crystal & case & functional & remark & initial-state O 1s binding-energy shift (relative to its element's mean in the defect-free film) [eV] & initial-state O 1s binding-energy shift (relative to the same atom without the defect) [eV] \\
\hline
Ga-Zn-O in the amorphous phase (Ga:Zn at. ratio 1:2) & O atom (neighbours Ga at 1.85 Å (which has 4 O), Ga at 1.92 Å (4 O), Zn at 1.96 Å (4 O); 2.76 Å from the defect) at an O vacancy (charge 0; the missing O was bonded to 2 Ga and 1 Zn; nearest metals Zn at 1.5 Å, Ga at 1.9 Å, Ga at 2.4 Å, Zn at 3.2 Å and Zn at 3.4 Å) & r2SCAN & not checked against measurements; a learned potential made the glass; with the core hole its sign may differ & 0.44 & 0.50 \\